Simulation summary

rhombohedral Ca4Y3ScSe8 (R-3m) was studied in r²SCAN, where its unscreened plasma energy of free electrons equals 4.06 eV, its least unscreened plasma energy over polarisations equals 3.27 eV, its lowest plasmon equals 1.95 eV, its width of clear window above plasmon equals 1.46 eV, its sunlight absorbed by an opaque piece equals 57 % and its daylight through a 10 nm film equals 87 %.

rhombohedral La2GeS (R-3m) was studied in r2SCAN+rVV10, where its resistivity times mean free path along worst axis equals 128 ×10⁻¹⁶ Ω m².

tetragonal Ac4ThP5 (I4/m) was studied in r2SCAN+rVV10, where its electrons per atom (filled shells, P 3p) equals 3.8 and its band centre from the Fermi level (filled shells, P 3p) equals -2.41 eV.

CaLa3Fe (Pm-3m) was studied in r²SCAN, where its largest spin moment within a sphere equals 1.48 μB.

tetragonal CuNiIO6 (P42nm) was studied in r²SCAN, where its electrons per atom (filled shells, O 2p) equals 4.9 and its band centre from the Fermi level (filled shells, O 2p) equals -3.62 eV.

monoclinic Sc4N2S3 (C2/m) was studied in r²SCAN, where its electron density of states mass equals 2.9 m_e, its effective density of conduction states at 300 K equals 1.2e+20 per cm³, its distance to the next conduction band equals 0.94 eV, its hole mass equals 0.71 m_e, its hole density of states mass equals 1.1 m_e and its effective density of valence states at 300 K equals 3e+19 per cm³.

Within r²SCAN, CaPd4Si4 (P42/nmc) is found to have an electrons per atom (filled shells, Pd 4d) of 9.3, a band centre from the Fermi level (filled shells, Pd 4d) of -4.29 eV, an electrons per atom (filled shells, Si 3p) of 3.0 and a band centre from the Fermi level (filled shells, Si 3p) of -4.16 eV.

Within r²SCAN, monoclinic Ba2Si3O8 (P21/c) is found to have a mean Bader charge (Ba) of 1.67 e, a mean Bader charge (Si) of 3.32 e and a mean Bader charge (O) of -1.66 e.

Within r2SCAN+rVV10 shifted to the HSE06 gap, triclinic C26H30N4S4 (P-1) is found to have a theoretical onset above band gap of 0.01 eV, an onset of direct absorption at 10 per μm of 2.61 eV, a direct absorption at 589 nm of 0.00 per μm and an efficiency of an ideal solar cell 0.5 μm thick by direct absorption of 9.3 %.

Within r2SCAN+rVV10, triclinic C14H12O5 (P-1) is found to have an electron density of states mass of 8.7 m_e, an effective density of conduction states at 300 K of 6.4e+20 per cm³, a distance to the next conduction band of 0.01 eV, a hole mass of 2.8 m_e, a hole density of states mass of 4.2 m_e and an effective density of valence states at 300 K of 2.1e+20 per cm³.

Cs2NaErF6 (Fm-3m) was studied in r²SCAN (remark: 4f levels left out), where its theoretical band gap equals 8.10 eV.

Within r²SCAN, Ti3Cu2In2 (Cmmm) is found to have a plasma frequency of 2.09 eV, a rms Fermi velocity of 2.51 ×10⁵ m/s, a resistivity times mean free path of 31.4 ×10⁻¹⁶ Ω m², a lowest plasma frequency of 1.50 eV, a highest plasma frequency of 2.92 eV and a resistivity times mean free path along best axis of 18.2 ×10⁻¹⁶ Ω m².